| formula | case | theory | remark | adsorption energy (negative if bound) [eV] |
|---|---|---|---|---|
| HBr adsorbed on F-bearing α-quartz SiO₂(0001) (9.7 F per nm²) | molecularly adsorbed at 0.70 per nm² | r2SCAN+rVV10 | not checked against measurements | -0.20 |